With r2SCAN, we obtain for B<sub>2</sub>Os<sub>3</sub>SiTa<sub>3</sub> in P-62m an average volume per atom of 13.3 Å^3/atom.